1. amorphous Hf47Zr28Ta13Al12 oxide: r2SCAN+rVV10 (remark: a learned potential made the glass; this method failed its lab check; its conductivities tend to be low) Allen-Feldman thermal conductivity (100 K) 0.396 W/(m K), Allen-Feldman thermal conductivity (150 K) 0.559 W/(m K), Allen-Feldman thermal conductivity (200 K) 0.685 W/(m K), Allen-Feldman thermal conductivity (250 K) 0.779 W/(m K), Allen-Feldman thermal conductivity (400 K) 0.934 W/(m K), Allen-Feldman thermal conductivity (500 K) 0.983 W/(m K)
2. amorphous 74SnO2-26SiO2 (mol%): r2SCAN+rVV10 (remark: a learned potential made the glass) density 5.419 g/cm³, Young's modulus 101.850 GPa, mean coordination of the cations 5.296, mean bond length 1.978 Å, formation energy -2.001 eV/atom
3. a-As31Ge27Te42: r2SCAN+rVV10 (remark: a learned potential made the glass) harmonic heat capacity (100 K) 0.191 J/(g K), harmonic heat capacity (150 K) 0.222 J/(g K), harmonic heat capacity (200 K) 0.237 J/(g K), harmonic heat capacity (250 K) 0.244 J/(g K), harmonic heat capacity (300 K) 0.248 J/(g K), harmonic heat capacity (400 K) 0.253 J/(g K)
4. amorphous 51Nb2O5-49Ta2O5 (mol%): r2SCAN+rVV10 (remark: a learned potential made the glass; this method failed its lab check; its conductivities tend to be low) Allen-Feldman thermal conductivity (100 K) 0.362 W/(m K), Allen-Feldman thermal conductivity (150 K) 0.489 W/(m K), Allen-Feldman thermal conductivity (200 K) 0.578 W/(m K), Allen-Feldman thermal conductivity (250 K) 0.642 W/(m K), Allen-Feldman thermal conductivity (400 K) 0.750 W/(m K), Allen-Feldman thermal conductivity (500 K) 0.785 W/(m K)
5. a-Zr0.64Al0.17Sr0.14La0.05O0.912N0.559: r2SCAN+rVV10 (remark: a learned potential made the glass) harmonic heat capacity (100 K) 0.181 J/(g K), harmonic heat capacity (150 K) 0.275 J/(g K), harmonic heat capacity (200 K) 0.349 J/(g K), harmonic heat capacity (250 K) 0.404 J/(g K), harmonic heat capacity (300 K) 0.445 J/(g K), harmonic heat capacity (400 K) 0.496 J/(g K)
6. a-Hf0.72Si0.28O0.8N0.8: r2SCAN+rVV10 (remark: a learned potential made the glass; this method failed its lab check; its conductivities tend to be low) Allen-Feldman thermal conductivity (100 K) 0.345 W/(m K), Allen-Feldman thermal conductivity (150 K) 0.471 W/(m K), Allen-Feldman thermal conductivity (200 K) 0.572 W/(m K), Allen-Feldman thermal conductivity (250 K) 0.650 W/(m K), Allen-Feldman thermal conductivity (400 K) 0.786 W/(m K), Allen-Feldman thermal conductivity (500 K) 0.832 W/(m K)
7. amorphous 64HfO2-36SrO (mol%): r2SCAN+rVV10 (remark: a learned potential made the glass; this method failed its lab check; its conductivities tend to be low) Allen-Feldman thermal conductivity (100 K) 0.386 W/(m K), Allen-Feldman thermal conductivity (150 K) 0.506 W/(m K), Allen-Feldman thermal conductivity (200 K) 0.592 W/(m K), Allen-Feldman thermal conductivity (250 K) 0.653 W/(m K), Allen-Feldman thermal conductivity (400 K) 0.747 W/(m K), Allen-Feldman thermal conductivity (500 K) 0.775 W/(m K)
8. a-As19Sb12Si9Se41.4Te18.6: r2SCAN+D3 (remark: a learned potential made the glass) theoretical gap without tail states 1.490 eV
9. amorphous 83.1HfO2-9.3Ta2O5-7.7ZrO2 (mol%): r2SCAN+rVV10 (remark: a learned potential made the glass) Cahill-Pohl minimum thermal conductivity at 300 K 0.91 W/(m K), Cahill-Pohl minimum thermal conductivity at high temperature 1.0 W/(m K), longitudinal speed of sound 4.76 km/s, transverse speed of sound 2.47 km/s
10. amorphous Si50K30B13Na7 oxide: r2SCAN+rVV10 (remark: a learned potential made the glass; the cells have voids) mean Born charge (B) 2.05 e, mean Born charge (K) 1.16 e, mean Born charge (Na) 1.04 e, mean Born charge (O) -1.58 e, mean Born charge (Si) 2.98 e
11. amorphous 75.1SiO2-10.5Al2O3-14.4ZrO2 (mol%): r2SCAN+rVV10 (remark: a learned potential made the glass; the cells have voids) electronic dielectric constant 2.45, static dielectric constant 5.81
12. amorphous Ta72Al28 oxide: r2SCAN+rVV10 (remark: a learned potential made the glass) harmonic heat capacity (500 K) 0.401 J/(g K), harmonic heat capacity (600 K) 0.418 J/(g K)